Simulation summary

| Formula | Symmetry | System | Functional | Remark | Result |
|---|---|---|---|---|---|
| triclinic F4N2Ta | No. 2 | -1.5% uniaxial strain along [001] | rVV10 | - | min. optical phonon freq. at Γ (imag. as negative) 24.44 cm⁻¹ |
| CuPt3 | P4/mmm | - | r2SCAN+SOC | doubtful | density of states N(E) averaged over approximately E_F ± 0.2 eV 1.224 states/eV per atom; mean Fermi speed 3.314 10⁵ m/s |
| monoclinic MgPb2S4Sn | No. 12 | - | r²SCAN | - | electron effective mass m* 0.27 m₀ |
| tetragonal C4HfTi4 | No. 87 | - | SCAN | doubtful: it includes the strain energy of another functional's geometry | formation energy per atom -0.98 eV per atom |